{"formula": "CaSb", "sg": "P63/mmc", "case": "(10-10) surface, 8.2 Å film", "xc": "HISS", "theoretical smallest direct gap [eV]": 1.202}
{"formula": "WAlN2", "sg": "P3m1, trigonal", "xc": "MS-PBEl", "theoretical band gap [eV]": 0.00}
{"formula": "IrCo4", "sg": "I4/m, tetragonal", "xc": "GGA-PBEsol", "volume [Å³/atom]": 11.0}
{"formula": "NpSeO5", "sg": "P21/m, monoclinic", "case": "2D sheet, 2 layers", "xc": "HISS", "remark": "doubtful: the result may owe much to the strain of another method's geometry", "theoretical band gap [eV]": 4.40}
{"formula": "Ag3Sn", "sg": "I4/mmm", "case": "(100) surface, 6.3 Å film", "xc": "r2SCAN meta-GGA", "work function [eV]": 4.30}
{"formula": "NpSbSe", "sg": "P4/nmm, tetragonal", "case": "neutral N in an interstitial position, 24-atom cell", "xc": "GGA-PBEsol", "density of states within about 0.4 eV of the Fermi level [states/eV per atom]": 1.955, "spin polarisation near the Fermi level [%]": 89.91, "net spin moment of the cell [μB]": 29.23, "largest spin moment on one atom [μB]": 3.520}
{"formula": "Zn6SSe5", "sg": "R3, rhombohedral", "case": "Cd atom occupying a Zn lattice site (site 4 of 4), 1 in 24", "xc": "DD-RSH-CAM", "theoretical widest gap near the Fermi level [eV]": 3.115, "theoretical gap between filled and empty levels [eV]": 3.115}
{"formula": "MgCdSeTe", "sg": "R3m, rhombohedral", "case": "Hg atom occupying a Cd lattice site, 1 in 16", "xc": "CAM-B3LYP", "theoretical widest gap near the Fermi level [eV]": 4.197, "theoretical gap between filled and empty levels [eV]": 4.197}
{"formula": "In4Ga2As5Sb", "sg": "P2", "case": "neutral Ga vacancy, 24-atom cell", "xc": "r2SCAN meta-GGA", "mean outward shift of the defect site's first shell of neighbours [Å]": -0.114, "largest shift of a host atom [Å]": 0.160}
{"formula": "HfSnS4", "sg": "Pmc21, orthorhombic", "case": "2D sheet, 2 layers", "xc": "rVV10", "remark": "doubtful: the gap is so narrow that the bands may be inverted", "hole mass (harmonic mean over directions) [m_e]": 0.319}
{"formula": "SrYO", "sg": "P-1, triclinic", "xc": "MS1", "density of states within about 0.4 eV of the Fermi level [states/eV per atom]": 0.634}
{"formula": "KCuCl2", "sg": "R-3m", "case": "(11-20) surface, 9.7 Å film", "xc": "GGA-PBEsol", "electron affinity [eV]": 2.21}
{"formula": "RuCu2Al6", "sg": "P-3m1", "case": "(10-11) surface, 9.9 Å film", "xc": "optB88-vdW", "theoretical band gap [eV]": 0.00}
{"formula": "Mg2SiO4 (magnesium orthosilicate)", "sg": "Fddd, orthorhombic", "case": "(010) surface plane, 9.3 Å film", "xc": "r2SCAN meta-GGA", "ionization potential [eV]": 7.68}
{"formula": "CaAg2IrF8", "sg": "P2/m, monoclinic", "case": "neutral H in an interstitial position, 36-atom cell, from the pure elements", "xc": "r2SCAN meta-GGA", "remark": "doubtful", "formation energy [eV]": 1.53}
{"formula": "HgSn3SbAs", "sg": "P21/m, monoclinic", "xc": "MACE-MPA-0 (machine-learned potential)", "bulk modulus [GPa]": 33}